According to r2SCAN+rVV10, one Ar atom in amorphous HfSiO4 (at one cell's lowest site, centred 3.01 Å from the nearest atom of the undisturbed glass, closest contact Ar to O 3.07 Å, at rest) (remark: a learned potential made the glass) has a net charge on the Ar atom by Bader partitioning of -0.01 e, a Δr_max of the host atoms of 0.06 Å and an energy cost of deforming the glass of 0.01 eV.
According to r2SCAN+rVV10, one Ar atom in amorphous phase of Si2N2O (static geometry at the minimum-energy site of one simulation cell, centre 3.21 Å from the closest atom of the guest-free glass, closest contact Ar···O = 3.23 Å) (remark: a learned potential made the glass) has a net charge on the Ar atom by Bader partitioning of -0.01 e, a Δr_max of the host atoms of 0.03 Å and an energy cost of deforming the glass of 0.00 eV.